DFT results

With PBE, we obtain for orthorhombic BaAl2HfO6 in Imm2, #44 a mean electron mass of 1.57 electron masses. Calculations on tetragonal PbSiC2 in P-4m2, #115 with PBEsol (remark: without LO-TO splitting) yield a top optical phonon of 677 cm⁻¹. Calculations on orthorhombic Cs3Cl2Br in Immm, #71 (-1.2% uniaxial strain parallel to [100]) with PET-MAD-S 1.6 (machine-learned potential) yield a volume of 44.5 Å³ per atom. Calculations on Ni2In in P63/mmc (on the lattice of Cu2In) with r2SCAN yield a net moment of 0.00 μB per atom. With PBEsol, we obtain for monoclinic ZrTi2FeNi2 in P2_1/m, #11 (+2% biaxial strain parallel to (001)) a lattice constant a of 3.055 Å, a lattice constant b of 4.184 Å, a lattice constant c of 13.38 Å, a density of 7.014 g/cm³, a mean distance to the nearest neighbour of 2.478 Å and a shortest distance from Fe to its first shell of neighbours of 2.504 Å. With PBEsol, we obtain for Ge3Si5 in Amm2 a computed smallest direct gap of 0.497 eV. Calculations on InBNP in P3m1 (at 5 GPa) with SCAN (remark: doubtful: the gap is so narrow that the bands may be crossed or inverted) yield a computed band gap of 0.10 eV. With PBE, we obtain for tetragonal MnFeSb in P4/nmm, #129 (keeping the MnFeAs lattice) a density of states within about 0.4 eV of the Fermi level of 0.936 states/eV per atom and a largest spin moment on one atom of 2.452 μB.